DFT results

KLa4Zn2GeAsO5 [P21/m, monoclinic] by DFT (r2SCAN) => Wulff-shape surface energy Σγ_hkl A_hkl/ΣA_hkl 0.61 J/m², percentage of total facet area from the dominant form in the equilibrium morphology 32 %, Wulff shape flatness 1.49, elongation of the equilibrium morphology 1.03, sphericity Ψ of the equilibrium particle shape 0.86, E_f of a 5 nm nanoparticle -2.326 eV atom⁻¹
Cu18Au6TlTe [Amm2, orthorhombic] by DFT (r2SCAN) => Wulff-shape surface energy Σγ_hkl A_hkl/ΣA_hkl 0.48 J/m², percentage of total facet area from the dominant form in the equilibrium morphology 72 %, Wulff shape flatness 5.22, elongation of the equilibrium morphology 1, sphericity Ψ of the equilibrium particle shape 0.61, E_f of a 5 nm nanoparticle 0.062 eV atom⁻¹
Ti3CN [P3112, trigonal] by DFT (r2SCAN) => Wulff-shape surface energy Σγ_hkl A_hkl/ΣA_hkl 2.02 J/m², percentage of total facet area from the dominant form in the equilibrium morphology 96 %, sphericity Ψ of the equilibrium particle shape 0.82, E_f of a 5 nm nanoparticle -1.110 eV atom⁻¹
KC4Bi2Se [P2/m] by r2SCAN+rVV10 => Wulff-shape surface energy Σγ_hkl A_hkl/ΣA_hkl 0.43 J/m², percentage of total facet area from the dominant form in the equilibrium morphology 78 %, Wulff shape flatness 6.63, elongation of the equilibrium morphology 1.02, sphericity Ψ of the equilibrium particle shape 0.54, E_f of a 5 nm nanoparticle -0.154 eV atom⁻¹
Y3Pt5Se [I4/mmm, tetragonal] by DFT (r2SCAN) => Wulff-shape surface energy Σγ_hkl A_hkl/ΣA_hkl 0.74 J/m², percentage of total facet area from the dominant form in the equilibrium morphology 65 %, Wulff shape flatness 3.72, elongation of the equilibrium morphology 1, sphericity Ψ of the equilibrium particle shape 0.70, E_f of a 5 nm nanoparticle -1.193 eV atom⁻¹
Ba2Ta7O8S2 [I4/mmm, tetragonal] by DFT (r2SCAN) => Wulff-shape surface energy Σγ_hkl A_hkl/ΣA_hkl 0.60 J/m², percentage of total facet area from the dominant form in the equilibrium morphology 71 %, Wulff shape flatness 4.8, elongation of the equilibrium morphology 1, sphericity Ψ of the equilibrium particle shape 0.61, E_f of a 5 nm nanoparticle -2.265 eV atom⁻¹
Bi2Al8O15 [C2/c, monoclinic] by DFT (r2SCAN) => Wulff-shape surface energy Σγ_hkl A_hkl/ΣA_hkl 1.22 J/m², percentage of total facet area from the dominant form in the equilibrium morphology 41 %, Wulff shape flatness 1.43, elongation of the equilibrium morphology 1.01, sphericity Ψ of the equilibrium particle shape 0.87, E_f of a 5 nm nanoparticle -2.780 eV atom⁻¹
Ta [Pm-3n] by DFT (r2SCAN) => Wulff-shape surface energy Σγ_hkl A_hkl/ΣA_hkl 2.68 J/m², Wulff shape flatness 1, elongation of the equilibrium morphology 1, sphericity Ψ of the equilibrium particle shape 0.98, E_f of a 5 nm nanoparticle 0.394 eV atom⁻¹ [measured: Ta (Im-3m): mean surface energy = 2.5 J/m² (solid-vapor, at the melting point)]
LaPd3O4 [Pm-3n, cubic] by DFT (r2SCAN) => Wulff-shape surface energy Σγ_hkl A_hkl/ΣA_hkl 1.15 J/m², percentage of total facet area from the dominant form in the equilibrium morphology 100 %, Wulff shape flatness 1, elongation of the equilibrium morphology 1, sphericity Ψ of the equilibrium particle shape 0.95, E_f of a 5 nm nanoparticle -1.422 eV atom⁻¹
Ni23CuSn4Ge2TeSe3 [P4mm, tetragonal] by DFT (r2SCAN) => Wulff-shape surface energy Σγ_hkl A_hkl/ΣA_hkl 0.63 J/m², percentage of total facet area from the dominant form in the equilibrium morphology 73 %, elongation of the equilibrium morphology 1
NpB6O12 [R-3] by DFT (r2SCAN) (remark: with most of the surface rearranged) => Wulff-shape surface energy Σγ_hkl A_hkl/ΣA_hkl 0.42 J/m², percentage of total facet area from the dominant form in the equilibrium morphology 52 %, Wulff shape flatness 1.04, elongation of the equilibrium morphology 1, sphericity Ψ of the equilibrium particle shape 0.90, E_f of a 5 nm nanoparticle -2.525 eV atom⁻¹
Hg4Zr11N10 [P-3m1, trigonal] by DFT (PBEsol) => Wulff-shape surface energy Σγ_hkl A_hkl/ΣA_hkl 1.19 J/m², percentage of total facet area from the dominant form in the equilibrium morphology 58 %, Wulff shape flatness 2.61, elongation of the equilibrium morphology 1, E_f of a 5 nm nanoparticle -1.413 eV atom⁻¹
Zr5In4 [P4/mmm, tetragonal] by DFT (r2SCAN) => Wulff-shape surface energy Σγ_hkl A_hkl/ΣA_hkl 1.36 J/m², percentage of total facet area from the dominant form in the equilibrium morphology 55 %, Wulff shape flatness 1, elongation of the equilibrium morphology 1.19, sphericity Ψ of the equilibrium particle shape 0.92, E_f of a 5 nm nanoparticle -0.141 eV atom⁻¹
Sn6Nb5S16 [Cm] by r2SCAN+rVV10 => Wulff-shape surface energy Σγ_hkl A_hkl/ΣA_hkl 0.51 J/m², percentage of total facet area from the dominant form in the equilibrium morphology 46 %, Wulff shape flatness 2.34, elongation of the equilibrium morphology 1.09, sphericity Ψ of the equilibrium particle shape 0.81, E_f of a 5 nm nanoparticle -0.818 eV atom⁻¹
NaSr6Ni8Ir2Zn3Si2 [P-3m1, trigonal] by r2SCAN+rVV10 => Wulff-shape surface energy Σγ_hkl A_hkl/ΣA_hkl 0.61 J/m², percentage of total facet area from the dominant form in the equilibrium morphology 66 %, Wulff shape flatness 3.55, elongation of the equilibrium morphology 1, sphericity Ψ of the equilibrium particle shape 0.69, E_f of a 5 nm nanoparticle -0.127 eV atom⁻¹
Na2Si7As6 [C2/m, monoclinic] by r2SCAN+rVV10 => Wulff-shape surface energy Σγ_hkl A_hkl/ΣA_hkl 0.42 J/m², percentage of total facet area from the dominant form in the equilibrium morphology 49 %, Wulff shape flatness 1.5, elongation of the equilibrium morphology 2.47, sphericity Ψ of the equilibrium particle shape 0.73, E_f of a 5 nm nanoparticle -0.126 eV atom⁻¹
Ba4Al6O13 [I-43m] by DFT (r2SCAN) => Wulff-shape surface energy Σγ_hkl A_hkl/ΣA_hkl 1.26 J/m², Wulff shape flatness 1, elongation of the equilibrium morphology 1, sphericity Ψ of the equilibrium particle shape 0.98, E_f of a 5 nm nanoparticle -3.092 eV atom⁻¹
Ba11Ga9C60 [Amm2, orthorhombic] by r2SCAN+rVV10 => Wulff-shape surface energy Σγ_hkl A_hkl/ΣA_hkl 0.60 J/m², percentage of total facet area from the dominant form in the equilibrium morphology 78 %, Wulff shape flatness 7.48, elongation of the equilibrium morphology 1.02, E_f of a 5 nm nanoparticle -0.027 eV atom⁻¹
NiGeO3 [R-3] by r2SCAN+U => Wulff-shape surface energy Σγ_hkl A_hkl/ΣA_hkl 1.38 J/m², percentage of total facet area from the dominant form in the equilibrium morphology 29 %, Wulff shape flatness 1.44, elongation of the equilibrium morphology 1, sphericity Ψ of the equilibrium particle shape 0.93, E_f of a 5 nm nanoparticle -1.554 eV atom⁻¹
Hf3Pb2C2 [C2/m, monoclinic] by DFT (r2SCAN) => Wulff-shape surface energy Σγ_hkl A_hkl/ΣA_hkl 0.36 J/m², percentage of total facet area from the dominant form in the equilibrium morphology 81 %, Wulff shape flatness 8.5, elongation of the equilibrium morphology 1.03, sphericity Ψ of the equilibrium particle shape 0.46
FeNi3 [P4/mmm, tetragonal] by DFT (r2SCAN) => Wulff-shape surface energy Σγ_hkl A_hkl/ΣA_hkl 2.33 J/m², Wulff shape flatness 1, elongation of the equilibrium morphology 1.01, sphericity Ψ of the equilibrium particle shape 0.95, E_f of a 5 nm nanoparticle 0.156 eV atom⁻¹
In2HfO3 [Pnma, orthorhombic] by r2SCAN+rVV10 (remark: with most of the surface rearranged) => Wulff-shape surface energy Σγ_hkl A_hkl/ΣA_hkl 0.45 J/m², percentage of total facet area from the dominant form in the equilibrium morphology 67 %, Wulff shape flatness 1.22, elongation of the equilibrium morphology 1.45, sphericity Ψ of the equilibrium particle shape 0.85, E_f of a 5 nm nanoparticle -2.105 eV atom⁻¹
HfZr3Se2 [P4mm, tetragonal] by DFT (r2SCAN) => Wulff-shape surface energy Σγ_hkl A_hkl/ΣA_hkl 0.58 J/m², percentage of total facet area from the dominant form in the equilibrium morphology 70 %, Wulff shape flatness 4.36, elongation of the equilibrium morphology 1, sphericity Ψ of the equilibrium particle shape 0.63, E_f of a 5 nm nanoparticle -0.827 eV atom⁻¹
CsHf2N3 [P63/mmc, hexagonal] by DFT (r2SCAN) => Wulff-shape surface energy Σγ_hkl A_hkl/ΣA_hkl 0.40 J/m², percentage of total facet area from the dominant form in the equilibrium morphology 76 %, elongation of the equilibrium morphology 1
W24Mo3TcGeAs [P4mm, tetragonal] by DFT (r2SCAN) => Wulff-shape surface energy Σγ_hkl A_hkl/ΣA_hkl 1.26 J/m², percentage of total facet area from the dominant form in the equilibrium morphology 74 %, Wulff shape flatness 5.52, elongation of the equilibrium morphology 1, sphericity Ψ of the equilibrium particle shape 0.58, E_f of a 5 nm nanoparticle 0.251 eV atom⁻¹
1T-silicon ditelluride by r2SCAN+D4 => Wulff-shape surface energy Σγ_hkl A_hkl/ΣA_hkl 0.13 J/m², percentage of total facet area from the dominant form in the equilibrium morphology 60 %, Wulff shape flatness 1, elongation of the equilibrium morphology 1.03, sphericity Ψ of the equilibrium particle shape 0.89, E_f of a 5 nm nanoparticle 0.075 eV atom⁻¹
K2H2C(CO3) [Cmcm, orthorhombic] by r2SCAN+rVV10 (remark: with most of the surface rearranged) => Wulff-shape surface energy Σγ_hkl A_hkl/ΣA_hkl 0.36 J/m², percentage of total facet area from the dominant form in the equilibrium morphology 46 %, Wulff shape flatness 1.19, elongation of the equilibrium morphology 1.05, sphericity Ψ of the equilibrium particle shape 0.87, E_f of a 5 nm nanoparticle -1.273 eV atom⁻¹
Ni7Pd2 [Immm] by DFT (r2SCAN) => Wulff-shape surface energy Σγ_hkl A_hkl/ΣA_hkl 1.80 J/m², Wulff shape flatness 1.03, elongation of the equilibrium morphology 1.07, sphericity Ψ of the equilibrium particle shape 0.91, E_f of a 5 nm nanoparticle 0.211 eV atom⁻¹
natisite-type lithium titanium silicate by DFT (r2SCAN) => Wulff-shape surface energy Σγ_hkl A_hkl/ΣA_hkl 0.94 J/m², percentage of total facet area from the dominant form in the equilibrium morphology 61 %, Wulff shape flatness 2.2, elongation of the equilibrium morphology 1, sphericity Ψ of the equilibrium particle shape 0.84, E_f of a 5 nm nanoparticle -2.863 eV atom⁻¹
niobium pentoxide (Nb2O5) [C2/c, monoclinic] by DFT (r2SCAN) => Wulff-shape surface energy Σγ_hkl A_hkl/ΣA_hkl 0.74 J/m², percentage of total facet area from the dominant form in the equilibrium morphology 38 %, Wulff shape flatness 1.34, elongation of the equilibrium morphology 1.15, sphericity Ψ of the equilibrium particle shape 0.86, E_f of a 5 nm nanoparticle -2.793 eV atom⁻¹
L12 Ni3Ge by DFT (r2SCAN) => Wulff-shape surface energy Σγ_hkl A_hkl/ΣA_hkl 1.94 J/m², Wulff shape flatness 1, elongation of the equilibrium morphology 1, sphericity Ψ of the equilibrium particle shape 0.93, E_f of a 5 nm nanoparticle -0.072 eV atom⁻¹
α-Na3PO4 [P-421c] by DFT (r2SCAN) => Wulff-shape surface energy Σγ_hkl A_hkl/ΣA_hkl 0.52 J/m², percentage of total facet area from the dominant form in the equilibrium morphology 94 %, Wulff shape flatness 1.09, elongation of the equilibrium morphology 1, sphericity Ψ of the equilibrium particle shape 0.87, E_f of a 5 nm nanoparticle -2.316 eV atom⁻¹